DFT results

| Compound | Space group | System | Method | Electron affinity (EA) [eV] |
|---|---|---|---|---|
| (010) Cu2 Ge1 S3 surface | Fdd2 | slab thickness = 16.7 Å | HSE12s | 4.33 |